{"compound": "diamond cubic Si", "space_group": "Fd-3m", "system": "interstitial Ta, charge 0, spin 1/2, about C3v symmetry, nucleus: Si with 4 Si at 2.32 to 2.48 Å and 1 Ta at 2.46 Å, 2.46 Å from the atom with the most spin, mean of 3 alike", "method": "HSE06", "remark": "sensitive to the k-mesh; the isotropic part lacks core polarization", "weakest principal silicon-29 hyperfine coupling [MHz]": 5.87, "²⁹Si A-tensor principal component of second-largest magnitude [MHz]": 6.66, "²⁹Si principal hyperfine coupling constant of largest magnitude [MHz]": 7.20}